Computed values

LAK ΔSCF on r²SCAN geometries predicts that a Ga atom (with a share of the trapped electrons; neighbours O at 1.88, 1.95 and 1.98 Å; nearest metal Ga at 2.52 Å; 1.64 Å from the defect) at an O vacancy holding one H (charge -1; as H on metal; the missing O was bonded to 2 Ga and 1 Zn; nearest metals Ga at 1.5 Å, Ga at 1.6 Å, Zn at 2.0 Å, Ga at 3.5 Å and Zn at 3.5 Å) in non-crystalline In–Ga–Zn oxide with [In]:[Ga]:[Zn] = 1:3:2 (remark: not checked against measurements; a learned potential made the glass; metals trap two of the electrons, and in HSE06 such forms are almost never as stable as charge +1; without the cell's charged background, about 0.2 eV higher per unit of positive charge) has a core-level Ga 2p binding-energy shift (relative to its element's mean in the defect-free film) of -0.32 eV.
LAK ΔSCF on r²SCAN geometries predicts that a Ga atom (with a share of the trapped electrons; neighbours O at 1.85, 1.87 and 1.92 Å; nearest metal In at 2.68 Å; 1.71 Å from the defect) at an O vacancy (charge 0; the missing O was bonded to 2 In and 2 Ga; nearest metals In at 1.7 Å, Ga at 1.7 Å, In at 2.1 Å, Ga at 2.9 Å and Ga at 3.6 Å) in amorphous oxide of In and Ga in the atomic ratio 2:1 (remark: not checked against measurements; a learned potential made the glass; includes a lasting rearrangement of the glass) has a core-level Ga 2p binding-energy shift (relative to its element's mean in the defect-free film) of -0.38 eV.
PBEsol ΔSCF on HSE06 geometries predicts that a Ga atom (bonded to 4 O at 1.82 to 1.90 Å; 3.2 Å from the defect's centre; 3.5 Å into the amorphous InGaZn4O7 from the interface) at an O vacancy with added N (charge +2; spin moment 1 μB; 0.6 Å into the amorphous InGaZn4O7 from the interface) in a stack of amorphous Al2O3 on amorphous InGaZn4O7 (remark: atoms' shifts narrowly missed their lab check; one small model of the interface; the mean of any spin-split line; includes a wider rearrangement of the stack) has a core-level Ga 2p binding-energy shift (relative to the mean line inside the amorphous InGaZn4O7 without the defect) of 0.42 eV.
HSE06 ΔSCF on r²SCAN geometries gives a Ga atom (neighbours O at 1.84, 1.85, 1.87 and 1.89 Å; nearest metal Ga at 3.17 Å; 3.3 Å from the defect) at interstitial H (charge +1; as a hydroxyl; nearest metals Ga at 2.4 Å, Ga at 2.5 Å, Ga at 2.6 Å, Ga at 2.8 Å and Ga at 3.1 Å) in amorphous oxide of In and Ga in the atomic ratio 1:5 (remark: not checked against measurements; a learned potential made the glass; includes a lasting rearrangement of the glass; without the cell's charged background, about 0.2 eV higher per unit of positive charge) a core-level Ga 2p binding-energy shift (relative to its element's mean in the defect-free film) of 0.08 eV.
HSE06 ΔSCF on r²SCAN geometries predicts that a Ga atom (neighbours O at 1.80, 1.84 and 1.91 Å; H at 1.59 Å; nearest metal Ga at 3.02 Å; 1.59 Å from the defect) at an O vacancy with one H 3.4 Å away (charge -1; as H on metal; the missing O was bonded to 2 Ga and 2 Zn; the metals nearest to the vacant site are Zn at 1.3 Å, Zn at 1.6 Å, Ga at 2.3 Å, In at 2.8 Å and Ga at 3.2 Å) in a-InGaZnO4 obtained at a quenching rate of 3 K ps⁻¹ (remark: not checked against measurements; a learned potential made the glass; it may ionize in a larger cell; metals trap two of the electrons, and in HSE06 such forms are almost never as stable as charge +1; without the cell's charged background, about 0.2 eV higher per unit of positive charge) has a core-level Ga 2p binding-energy shift (relative to its element's mean in the defect-free film) of -0.36 eV.
r²SCAN ΔSCF gives a Ga atom (with a share of the trapped electrons; neighbours O at 1.82, 1.88 and 1.93 Å; nearest metal Ga at 2.44 Å; 5.41 Å from the defect) at interstitial H (charge -1; as a hydroxyl; nearest metals Ga at 2.4 Å, Zn at 2.5 Å, Zn at 2.7 Å, Ga at 3.2 Å and Ga at 3.2 Å) in amorphous oxide of Ga and Zn in the atomic ratio 2:1 (remark: not checked against measurements; a learned potential made the glass; metals trap two of the electrons; without the cell's charged background, about 0.2 eV higher per unit of positive charge) a core-level Ga 2p binding-energy shift (relative to its element's mean in the defect-free film) of -0.81 eV.
r²SCAN ΔSCF on HSE06 geometries predicts that a Ga atom (bonded to 3 N at 1.87 to 1.89 Å and 1 H at 1.95 Å; bonded to the added H; 3.3 Å into the GaN from the interface at the N face (000-1) of GaN) at interstitial H (charge +1; 5.2 Å into the GaN from the interface at the N face (000-1) of GaN) in a stack of Si3N4 on polar GaN surfaces (remark: atoms' shifts narrowly missed their lab check; one small model of the interface) has a core-level Ga 2p binding-energy shift (relative to the mean line inside the GaN without the defect) of 1.29 eV.
HSE06 ΔSCF gives a Ga atom (bonded to 3 N at 1.93 to 1.94 Å; 1.9 Å from the defect's centre; 3.4 Å into the GaN from the interface at the Ga face (0001) of GaN) at an N vacancy (charge +1; 3.9 Å into the GaN from the interface at the Ga face (0001) of GaN) in a stack of SiO2 on polar GaN surfaces (remark: atoms' shifts narrowly missed their lab check; one small model of the interface) a core-level Ga 2p binding-energy shift (relative to the mean line inside the GaN without the defect) of 0.49 eV.
HSE06 ΔSCF on r²SCAN geometries predicts that a Ga atom (neighbours O at 1.85, 1.85 and 1.89 Å; H at 1.65 Å; nearest metal In at 3.33 Å; 1.65 Å from the defect) at an O vacancy with one H 3.7 Å away (charge -1; as H on metal; the missing O was bonded to 2 In and 1 Ga; the metals nearest to the vacant site are In at 2.0 Å, In at 2.0 Å, In at 3.4 Å, In at 3.4 Å and In at 3.5 Å) in amorphous In-Ga oxide (In:Ga = 3:1) (remark: not checked against measurements; a learned potential made the glass; metals trap two of the electrons, and in HSE06 such forms are almost never as stable as charge +1; without the cell's charged background, about 0.2 eV higher per unit of positive charge) has a core-level Ga 2p binding-energy shift (relative to its element's mean in the defect-free film) of -0.01 eV.
r²SCAN ΔSCF predicts that a Ga atom (with a share of the trapped electrons; neighbours O at 1.89, 1.91 and 2.00 Å; nearest metal Ga at 2.54 Å; 1.4 Å from the defect) at an O vacancy (charge 0; the missing O was bonded to 3 Ga; nearest metals Ga at 1.4 Å, Ga at 1.7 Å, Ga at 2.3 Å, Ga at 3.0 Å and Ga at 3.6 Å) in amorphous Ga2O3 (remark: not checked against measurements; a learned potential made the glass) has a core-level Ga 2p binding-energy shift (relative to its element's mean in the defect-free film) of -0.52 eV.
PBEsol ΔSCF on HSE06 geometries predicts that a Ga atom (bonded to 3 N at 1.93 to 1.95 Å and 1 O at 1.94 Å; bonded to the added O; 1.6 Å into the Al0.25Ga0.75N from the interface at the N face (000-1) of Al0.25Ga0.75N) at an N dangling bond (backed by two Ga and one Al) with O in place of the N (charge 0; 1.2 Å into the Al0.25Ga0.75N from the interface at the N face (000-1) of Al0.25Ga0.75N) in a stack of Al2O3/Al0.25Ga0.75N(0001) interface (remark: atoms' shifts narrowly missed their lab check; one small model of the interface; the glass has partly ordered) has a core-level Ga 2p binding-energy shift (relative to the same atom without the defect) of 0.23 eV, an initial-state part of the Ga 2p shift (relative to the same atom without the defect) of 0.13 eV and a final-state (screening) part of the Ga 2p shift (relative to the same atom without the defect) of 0.10 eV.
LAK ΔSCF on r²SCAN geometries predicts that a Ga atom (with a share of the trapped electrons; neighbours O at 1.89, 1.95 and 1.96 Å; nearest metal Ga at 2.49 Å; 2.61 Å from the defect) at interstitial H (charge -1; as a hydroxyl; nearest metals Zn at 2.3 Å, Ga at 2.6 Å, In at 2.7 Å, In at 2.7 Å and In at 2.8 Å) in non-crystalline In–Ga–Zn oxide with [In]:[Ga]:[Zn] = 1:2:1 (remark: not checked against measurements; a learned potential made the glass; metals trap two of the electrons, and in HSE06 such forms are almost never as stable as charge +1; includes a lasting rearrangement of the glass; without the cell's charged background, about 0.2 eV higher per unit of positive charge) has a core-level Ga 2p binding-energy shift (relative to its element's mean in the defect-free film) of 0.03 eV.
HSE06 ΔSCF on r²SCAN geometries gives As on N's site next to Li on Ga's site in wurtzite GaN (P63mc) (charge 0, atom: Ga with 3 N at 1.93 to 1.94 Å and 1 As at 2.34 Å, 2.3 Å from the defect) (remark: such values missed their lab check, which had only other elements; HSE06 may give another structure) a core-level Ga 2p binding-energy shift (relative to the perfect crystal) of -0.02 eV.
HSE06 ΔSCF on r²SCAN geometries gives the metal atom (of those within 4 Å) whose 1s level changes most at interstitial H (charge +1) in amorphous oxide of Ga and Zn in the atomic ratio 5:1 (remark: not checked against measurements; a learned potential made the glass; without the cell's charged background, about 0.2 eV higher per unit of positive charge; some sites include a lasting rearrangement of the glass) a core-level Ga 2p binding-energy shift (relative to its element's mean in the defect-free film, mean over 22 sites where that is Ga) of 0.33 eV, a core-level Ga 2p binding-energy shift (relative to its element's mean in the defect-free film, lowest of 22 sites where that is Ga) of -0.25 eV, a core-level Ga 2p binding-energy shift (relative to its element's mean in the defect-free film, highest of 22 sites where that is Ga) of 0.74 eV, a core-level Ga 2p binding-energy shift (relative to its element's mean in the defect-free film, mean over the 16 sites where it's bonded to 4 O) of 0.39 eV, a core-level Ga 2p binding-energy shift (relative to its element's mean in the defect-free film, mean over the 5 sites where it's bonded to 5 O) of 0.19 eV and a core-level Zn 2p binding-energy shift (relative to its element's mean in the defect-free film, mean over 11 sites where that is Zn) of 0.24 eV.
r²SCAN ΔSCF predicts that a Ga atom (neighbours O at 1.86, 1.87, 1.95 and 2.17 Å; H at 1.75 Å; nearest metal Ga at 2.93 Å; 1.75 Å from the defect) at an O vacancy holding one H (charge +1; as H on metal; the missing O was bonded to 1 In, 1 Ga and 1 Zn; nearest metals Ga at 1.9 Å, In at 2.2 Å, Zn at 2.2 Å, Ga at 3.4 Å and Ga at 3.6 Å) in non-crystalline In–Ga–Zn oxide with [In]:[Ga]:[Zn] = 1:4:1 (remark: not checked against measurements; a learned potential made the glass; without the cell's charged background, about 0.2 eV higher per unit of positive charge) has a core-level Ga 2p binding-energy shift (relative to its element's mean in the defect-free film) of 0.43 eV.
r²SCAN ΔSCF predicts that a Ga atom (neighbours O at 1.80, 1.82, 1.88 and 1.95 Å; nearest metal In at 2.98 Å; 2.46 Å from the defect) at interstitial H (charge +1; as a hydroxyl; nearest metals Ga at 2.5 Å, In at 2.6 Å, In at 2.7 Å, In at 2.8 Å and In at 2.8 Å) in non-crystalline In–Ga–Zn oxide with [In]:[Ga]:[Zn] = 3:2:1 (remark: not checked against measurements; a learned potential made the glass; without the cell's charged background, about 0.2 eV higher per unit of positive charge) has a core-level Ga 2p binding-energy shift (relative to its element's mean in the defect-free film) of 0.36 eV.